Zn2SnO4 (P4122), with 12.5% of Zn replaced by Al (3.1 × 10^21 cm^-3) (periodic array of neutral dopants, site beside 6 O, at the undoped r2SCAN lattice, no spin-orbit coupling) was studied in HSE06 on r2SCAN geometries (remark: not checked against measurements), where its Fermi energy measured from the bottom of the conduction band for rigid filling of the undoped host bands with as many electrons equals 1.938 eV and its DOS at the Fermi level in the rigid-band approximation (undoped host, same electron density) equals 3.4e+21 per eV per cm³.
Within TASK on r2SCAN geometries, ZnO (P63mc) with Ge on 2.08% of the Zn sites (8.8×10²⁰ cm⁻³) (periodic array of neutral dopants, at the undoped r2SCAN lattice, site symmetry 3m, no spin-orbit coupling) (remark: not checked against measurements) is found to have a Fermi level position above the CBM (pristine host, same electron density, compensating jellium) of 1.419 eV.
Within LAK on r2SCAN geometries, Si-doped InGaZnO4 (R3m, 4% of Zn sites, 4.9×10²⁰ cm⁻³) (crystal with Ga and Zn in separate layers, periodic array of neutral dopants, at the undoped r2SCAN lattice, site symmetry m, no spin-orbit coupling) (remark: not checked against measurements) is found to have an E_F − E_C of 1.092 eV.
Within LAK on r2SCAN+rVV10 geometries, 2H-phase WSe2 (P63/mmc) with 1.56% Cl-for-Se substitution (dopant concentration 5.0×10²⁰ cm⁻³) (bulk layered crystal, periodic array of neutral dopants, at the undoped r2SCAN+rVV10 lattice, no spin-orbit coupling) (remark: not checked against measurements) is found to have a Fermi level position above the CBM (pristine host, same electron density, compensating jellium) of 0.134 eV.
AlP (F-43m) with Te on 6.25% of the P sites (1.5×10²¹ cm⁻³) (periodic array of neutral dopants, at the undoped r2SCAN lattice, no spin-orbit coupling) was studied in DFT-r2SCAN (remark: not checked against measurements), where its Fermi energy measured from the bottom of the conduction band for rigid filling of the undoped host bands with as many electrons equals 0.517 eV and its DOS at the Fermi level in the rigid-band approximation (undoped host, same electron density) equals 5.4e+21 per eV per cm³.
rhenium-doped R3m InGaZnO4 with a dopant concentration of 1.4×10²¹ cm⁻³ (11.1% of the indium sites) (crystal with Ga and Zn in separate layers, periodic array of neutral dopants, at the undoped r2SCAN lattice, no spin-orbit coupling) was studied in DFT-r2SCAN (remark: not checked against measurements), where its Fermi energy measured from the bottom of the conduction band for rigid filling of the undoped host bands with as many electrons equals 1.338 eV and its DOS at the Fermi level in the rigid-band approximation (undoped host, same electron density) equals 2.1e+21 per eV per cm³.
MgZnO2 in space group Pmc2₁ doped to 2.6×10²¹ cm⁻³ with In on the Zn sublattice (12.5% of sites) (ordered alloy, periodic array of neutral dopants, at the undoped r2SCAN lattice, no spin-orbit coupling) was studied in LAK on r2SCAN geometries (remark: not checked against measurements), where its Fermi level position above the CBM (pristine host, same electron density, compensating jellium) equals 1.561 eV.
2H-phase MoSe2 (P63/mmc) with 4.17% Re-for-Mo substitution (dopant concentration 6.7×10²⁰ cm⁻³) (bulk layered crystal, periodic array of neutral dopants, at the undoped r2SCAN+rVV10 lattice, no spin-orbit coupling) was studied in r2SCAN on r2SCAN+rVV10 geometries (remark: not checked against measurements), where its Fermi energy measured from the bottom of the conduction band for rigid filling of the undoped host bands with as many electrons equals 0.132 eV and its DOS at the Fermi level in the rigid-band approximation (undoped host, same electron density) equals 8.1e+21 per eV per cm³.
ZnSe (F-43m) with Br on 3.12% of the Se sites (6.9×10²⁰ cm⁻³) (periodic array of neutral dopants, at the undoped r2SCAN lattice, no spin-orbit coupling) was studied in LAK on r2SCAN geometries (remark: not checked against measurements; the sampled k-points may miss some valleys), where its E_F − E_C equals 1.052 eV.
heavily Si-doped In2O3 (Ia-3) with 1.56% substitution on the In sublattice (4.8×10²⁰ cm⁻³) (periodic array of neutral dopants, site beside 6 O, at the undoped r2SCAN lattice, site symmetry -3, no spin-orbit coupling) was studied in LAK on r2SCAN geometries (remark: not checked against measurements; another form is close in energy, and other methods may prefer it), where its E_F − E_C equals 0.814 eV.
ZnTe (F-43m) with Al on 3.12% of the Zn sites (5.6×10²⁰ cm⁻³) (periodic array of neutral dopants, at the undoped r2SCAN+rVV10 lattice, no spin-orbit coupling) was studied in TASK on r2SCAN geometries (remark: not checked against measurements; the sampled k-points may miss some valleys), where its Fermi level position above the CBM (pristine host, same electron density, compensating jellium) equals 0.476 eV.
Sn_B-doped cubic BN (F-43m) at 6.25% B-site occupancy (5.3×10^21 cm^-3) (periodic array of neutral dopants, at the undoped r2SCAN lattice, no spin-orbit coupling) was studied in DFT-r2SCAN (remark: not checked against measurements), where its Fermi level position above the CBM (pristine host, same electron density, compensating jellium) equals 1.132 eV.